Within r2SCAN + T-matrix and Boltzmann transport, Si replacing Ga in monoclinic gallium oxide (Ga(tet) site, defect charge +1, N_def = 1e20 cm⁻³, free-carrier scattering not included, axis lengths b < c < a) (remark: this method missed its lab check on dopants that give free carriers; the defect's scattering is probably a little low) is found to have a lattice thermal conductivity along the a axis at room temperature of 13.0 W/m·K, a κ_L along b at room temperature of 20.0 W/m·K and a lattice thermal conductivity κ_L along c* at room temperature of 16.7 W/m·K.
a pair of neutral Li and Fe atoms in vacuum (lowest electronic state found, interaction energy divided by the bare nuclear Coulomb repulsion) was studied in scalar-relativistic r2SCAN (remark: not checked against measurements), where its screening function φ(0.7 Å) equals 0.0386, its screening function φ(0.8 Å) equals 0.0261, its screening function φ(0.9 Å) equals 0.0175, its screening function φ(1 Å) equals 0.0121, its screening function φ(1.1 Å) equals 0.00841 and its screening function φ(1.2 Å) equals 0.00587.
Within ωB97X-D3(BJ), the gas-phase abstraction pathway from GeH4 + CH3 to GeH3 + CH4 is found to have a ΔS_r(T = 298 K, P = 1 bar) of 3.3 J/(mol K) and a reaction zero-point energy change ΔE_ZPE of 14.4 kJ mol⁻¹.
A Zn atom (neighbours O at 1.92, 1.97, 1.99 and 2.03 Å; nearest metal Zn at 2.96 Å) in a-InGaZnO4 obtained at a quenching rate of 270 K ps⁻¹ (defect-free, melt-quenched sample 3) was studied in r2SCAN ΔSCF (remark: not checked against measurements; a learned potential made the glass), where its Zn 2p core-level binding energy shift relative to the Zn average in the defect-free film equals -0.03 eV.
a free-standing (001) film of 6 cation layers cut from monoclinic (P21/c) Hf0.5Zr0.5O2 (Hf and Zr in alternate planes, 2×1 cell, bare) was studied in LDA on r2SCAN+rVV10 geometries (remark: not checked against measurements), where its specific surface energy (mean of both faces) equals 1.89 J m-2, its energy with respect to the bulk monoclinic (P21/c) phase equals 523.8 meV per cation, its relative energy of the parent bulk polymorph, referenced to bulk monoclinic P21/c equals 0.3 meV per cation and its absolute value of the vacuum-level discontinuity across the film equals 0.43 eV.
Within HSE06 ΔSCF on r2SCAN geometries, a H interstitial next to a substitutional C dopant in diamond-cubic germanium (at the measured lattice, charge -1, atom: Ge with 1 C at 2.05 Å and 3 Ge at 2.46 to 2.50 Å, 2.0 Å from the defect) (remark: such values missed their lab check; one k-point can split like atoms by about 0.3 eV) is found to have a binding-energy shift of the Ge 2p photoemission peak from its position in the defect-free material of 0.07 eV.
polar orthorhombic ZrO2 (space group Pca2₁) ((001)-oriented layer strained biaxially by 0%, whole-crystal polarization flip in which oxygen goes through the planes of metal atoms, by way of Pbcm) was studied in GGA-PBEsol (remark: not checked against measurements), where its activation barrier for ferroelectric switching equals 137.2 meV per formula unit and its ½ΔP on switching, c-axis component equals 66.2 μC/cm².
F at the Σ9 (114)[1-10] symmetric tilt grain boundary in bcc Mo (interstitial solute, areal density 1.19 nm⁻²) was studied in r2SCAN meta-GGA, where its minimum F-Mo distance equals 2.19 Å, its Bader charge of the F solute equals -0.82 e and its change in grain boundary normal expansion with respect to the clean boundary equals 0.09 Å.
Ti(CH2)(CH3)/TiN(100) with mixed N/Ti termination was studied in rev-vdW-DF2, where its net QTAIM charge on the adsorbate equals -0.26 e, its change in work function due to adsorption of one adsorbate per 1.07 nm² equals 0.40 eV and its highest unscaled harmonic adsorbate frequency ω_max equals 3052 cm^-1.
the gas-phase dissociation IrCl → Ir + Cl was studied in CCSD(T)//ωB97X-D3(BJ) (remark: not checked against measurements), where its BDE at 0 K equals 3.45 eV.
the reaction AlBrI* → AlI* + Br* on Al/Sc-terminated Al3Sc(111) was studied in r2SCAN+rVV10//rev-vdW-DF2 (remark: this method puts whole depositions too far uphill), where its reaction energy with each species adsorbed separately equals -0.21 eV.
The reaction Si-H + H2O → Si-OH + H2 of one molecule with one Si-H bond in hydrogenated amorphous silicon carbonitride (SiCN:H) with 39% H (modelled as Si36N22C28H54) (at one 1.49 Å bond picked as typical, with the attacked Si bonded to 1 H and 3 C, and the leaving H to 1 Si) was studied in transition-state theory on r2SCAN+rVV10 (remark: not checked against measurements; the glass is a bond-switching model; may be several orders of magnitude too high; no tunnelling or back reaction), where its log10 rate coefficient (s⁻¹, molecule already at the bond, 25 °C) equals -15.5 and its decadic logarithm of the rate in s⁻¹, normalised per bond, with the dissolved molecules in equilibrium with 1 bar of gas at 25 °C equals -17.6.